{"compound": "cubic PaIr₃B (protactinium iridium boride)", "space_group": "Pm3̄m", "method": "r2SCAN", "magnetic moment [μB per atom]": 0.0}
{"compound": "orthorhombic Sr₂CoO₄ (strontium cobalt oxide)", "space_group": "Cmmm", "method": "r2SCAN+U", "density [g/cm³]": 5.42}
{"compound": "Ca2Fe3O8", "space_group": "C2", "method": "r2SCAN", "largest atomic moment [μB]": 3.66, "magnetisation [T]": 0.00, "lead of parallel spins over the best other order [meV per magnetic atom]": -80}
{"compound": "brown phase BaNd₂CuO₅", "method": "r2SCAN", "density [g/cm³]": 7.19, "energy above competing phases [meV/atom]": -25}
{"compound": "orthorhombic Mg-Ni-Sn compound Mg₁₃Ni₂Sn₂", "space_group": "Immm", "method": "r2SCAN", "formation energy [eV per atom]": -0.1}
{"compound": "monoclinic TiIBr₂", "space_group": "C2/m", "system": "bands: r2scan", "method": "r2SCAN", "width W of the frontier d bands [eV]": 0.66, "strongest hopping in the frontier d bands [eV]": 0.137, "dimensions in which the strong hoppings join the ions": 2, "spread of the frontier d orbitals' levels [eV]": 0.03}
{"compound": "cubic Re₃As (rhenium arsenide)", "space_group": "Pm3̄n", "system": "no spin", "method": "PBE", "density [g/cm³]": 17.30, "cohesive energy [eV/atom]": 5.84, "states at Fermi level [per eV per atom]": 1.05}
{"compound": "orthorhombic LuThNbO₆ (lutetium thorium niobium oxide)", "space_group": "Imm2", "method": "DD-r2SCANH with spin-orbit coupling", "calculated band gap [eV]": 4.0}